HSE06 on r²SCAN geometries gives an O atom (of a hydroxyl; neighbours In at 2.20 Å (which has 6 O), In at 2.26 Å (3 O), In at 2.44 Å (6 O); H at 0.973 Å; 0.97 Å from the defect) at interstitial H (charge -1; as a hydroxyl; nearest metals In at 2.6 Å, In at 2.7 Å, In at 2.8 Å, In at 3.5 Å and In at 3.6 Å) in In2O3 in the amorphous phase (remark: such values missed their lab check; a learned potential made the glass; the structure isn't a minimum in HSE06; it may ionize in a larger cell; metals trap two of the electrons, and in HSE06 such forms are almost never as stable as charge +1; includes a lasting rearrangement of the glass) a nuclear quadrupole coupling constant C_Q of ¹⁷O of -5.89 MHz and an asymmetry parameter η of the electric field gradient tensor of 0.44.